First-principles data

We ran r²SCAN+rVV10 on AgCdGaTe3 (Cm) and found that its density is 5.88 g/cm³, its energy above competing phases is 22 meV/atom and its cohesive energy is 2.86 eV/atom.
When hexagonal MnNb3Se6 (manganese niobium selenide) (P6_322) is calculated with r²SCAN+rVV10, the density is 6.50 g/cm³, the energy above competing phases is -13 meV/atom, the cohesive energy is 5.06 eV/atom and the states at Fermi level is 0.36 per eV per atom.